Calculated properties

formula	space group	system	functional	d(Ni–Ni) (most elongated Ni–Ni bond, tensile strain ε = 27.5%) [Å]
NiAl	Pm-3m	in tension along [210], other stresses relaxed	DFT (r2SCAN)	3.734